Calculated properties

## baddeleyite-type HfO2, Os_Hf defect, charge +1, spin 3/2, about C1 symmetry, nucleus: Hf with 7 O at 2.03 to 2.33 Å, 3.37 Å from the atom with the most spin
r2SCAN on HSE06 geometries results
remark: hardly checked against measurements for such a metal; the isotropic part lacks core polarization
¹⁷⁷Hf Fermi contact hyperfine interaction: 7.83 MHz
dipolar ¹⁷⁷Hf hyperfine coupling constant T (A∥ = a_iso + 2T): 0.51 MHz